Task: estimate the PET-OMat-S (machine-learned potential) result for tetragonal Ta₅Mo (space group P4/mmm).
Answer: lowest optical phonon frequency at Γ (imaginary shown as negative) 52.05 cm-1

Task: estimate the DFT-PBEsol result for Sr3Pt4Ge2 (space group C2/m).
Answer: lowest optical phonon frequency at Γ (imaginary shown as negative) 48.43 cm-1

Q: What does PET-MAD-S 1.6 (machine-learned potential) give for tetragonal PtAu₄Cu₅ (space group P4/mmm)?
A: The lowest optical phonon frequency at Γ (imaginary shown as negative) is 35.68 cm-1.

Task: estimate the PET-OMat-S (machine-learned potential) result for La4InGa2 (space group R-3m).
Answer: lowest optical phonon frequency at Γ (imaginary shown as negative) 54.01 cm-1

Task: estimate the PET-MAD-S 1.6 (machine-learned potential) result for tetragonal Y₂PdGe₂ (space group P4/mbm).
Answer: lowest optical phonon frequency at Γ (imaginary shown as negative) -49.07 cm-1

Task: estimate the PET-MAD-S 1.6 (machine-learned potential) result for tetragonal Na₅BrI₄ (space group I4/mmm).
Answer: lowest optical phonon frequency at Γ (imaginary shown as negative) 30.39 cm-1

Task: estimate the EAM (force field) result for orthorhombic W₇Ag (space group Cmmm).
Answer: lowest optical phonon frequency at Γ (imaginary shown as negative) 36.32 cm-1

Q: What does DFT-PBEsol give for Zr6Ru5Pd (space group Immm)?
A: The lowest optical phonon frequency at Γ (imaginary shown as negative) is 85.56 cm-1.

Task: estimate the DFT-PBEsol result for tetragonal Mg₂Pd (space group I4/mcm).
Answer: lowest optical phonon frequency at Γ (imaginary shown as negative) 109.6 cm-1

Task: estimate the DFT-PBEsol result for orthorhombic TaNb₂Mo₂Si₁₀ (space group Fmmm).
Answer: lowest optical phonon frequency at Γ (imaginary shown as negative) 94.93 cm-1

Task: estimate the DFT-PBEsol result for orthorhombic Ta₂NbWRu₂ (space group Cmmm).
Answer: lowest optical phonon frequency at Γ (imaginary shown as negative) 101.5 cm-1

Q: What does SevenNet-l3i5 (machine-learned potential) give for monoclinic In₂GaP₂Sb (space group Cm)?
A: The lowest optical phonon frequency at Γ (imaginary shown as negative) is 59.79 cm-1.

Q: What does PET-OMat-S (machine-learned potential) give for orthorhombic Zr₂Zn₃ (space group Fdd2)?
A: The lowest optical phonon frequency at Γ (imaginary shown as negative) is 83.39 cm-1.

Q: What does DFT-PBEsol give for rhombohedral Ag₃Ga₂ (space group R3̄)?
A: The lowest optical phonon frequency at Γ (imaginary shown as negative) is 14.05 cm-1.

Q: What does DFT-PBEsol give for orthorhombic Ba₃Al₂Ge₂ (space group Immm)?
A: The lowest optical phonon frequency at Γ (imaginary shown as negative) is 50.16 cm-1.

Q: What does CHGNet 0.3.0+D3(BJ) (machine-learned potential) give for trigonal LaNiO₆I (space group P312)?
A: The lowest optical phonon frequency at Γ (imaginary shown as negative) is 85.62 cm-1.